Calculated properties

[optB88-vdW//rev-vdW-DF2] SiCl₄ on CsCl-type RuSi(110) terminated by both Ru and Si (remark: the same calculation in rev-vdW-DF2 missed its lab check): adsorption energy (negative values indicate binding) = -0.51 eV, ΔE_form with HCl, SiH₄ and H₂ gases as the energy reference = -3.77 eV
[ωB97M-V//r2SCAN+rVV10] Pt(MeCp)Me3 adsorbed on a free monolayer of MoS2, molecularly adsorbed at 0.72 per nm² (remark: not checked against measurements): E_ads (negative for stable adsorption) = -0.70 eV
[optB88-vdW//rev-vdW-DF2] cyclo[C(CCH₂)CHCHCHCH] on Ni-terminated δ-Ni₂Si(100) (axes b < a < c) (remark: the same calculation in rev-vdW-DF2 missed its lab check): adsorption energy (negative values indicate binding) = -2.80 eV, formation energy ΔE_f with respect to gaseous CH₄ and H₂ = 7.29 eV
[HSE06-D3//r2SCAN+rVV10] AlMe2Cl adsorbed on amorphous Ta2O5 with 4.7 OH per nm², coverage 0.79 per nm², intact (remark: not checked against measurements; one small patch, and a learned potential made the glass; counts from the monomer, though the vapour can be largely dimers; the surface is metastable, as it has a lower form): E_ads (negative for stable adsorption) = -2.30 eV